{"compound": "GeO2 in the amorphous state", "system": "reaction Ge-O + HBr → Ge-Br + H-O of one molecule with one Ge-O bond, reaction product at one 1.75 Å bond chosen for a low-energy saddle point, where the attacked Ge had 4 O neighbours and the leaving O had 2 Ge, its other bond lying at 127° to this one", "method": "r2SCAN+rVV10", "remark": "a learned potential made the glass", "Bader charge of the attacked Ge [e]": 2.25, "Bader charge of the leaving O [e]": -1.26, "Bader charge of the molecule's Br [e]": -0.37, "Bader charge of the transferred H [e]": 0.66}
{"compound": "GeSe in the amorphous state", "system": "reaction Ge-Ge + H2S → Ge-SH + H-Ge of one molecule with one Ge-Ge bond, at one 2.5 Å bond picked for a low product and as typical, with the attacked Ge bonded to 3 Se and 1 Ge, and the leaving Ge to 4 Ge at angles of 82°, 107° and 112° to the bond, in the product", "method": "r2SCAN+rVV10", "remark": "a learned potential made the glass", "Bader charge of the attacked Ge [e]": 1.08, "Bader charge of the leaving Ge [e]": 0.37, "Bader charge of the molecule's S [e]": -0.44, "Bader charge of the transferred H [e]": -0.30}
{"compound": "GeS2 in the amorphous state", "system": "reaction Ge-S + HBr → Ge-Br + H-S of one molecule with one Ge-S bond, molecule alongside, prior to cleavage of one 2.21 Å bond chosen for its low-lying saddle point, between the attacked Ge (bonded to 4 S) and the leaving S (bonded to 2 Ge, angle at S 99°)", "method": "r2SCAN+rVV10", "remark": "a learned potential made the glass", "Bader charge of the attacked Ge [e]": 1.39, "Bader charge of the leaving S [e]": -0.69, "Bader charge of the molecule's Br [e]": -0.24, "Bader charge of the transferred H [e]": 0.21}
{"compound": "GeSe2 in the amorphous state", "system": "reaction Ge-Se + HCl → Ge-Cl + H-Se of one molecule with one Ge-Se bond, unreacted network without the molecule, at one low-product-energy Ge–Se bond of 2.4 Å, attacked Ge with 4 Se neighbours, leaving Se with 2 Ge neighbours, bond angle 79° to it at the leaving Se", "method": "r2SCAN+rVV10", "remark": "a learned potential made the glass", "Bader charge of the attacked Ge [e]": 0.99, "Bader charge of the leaving Se [e]": -0.50}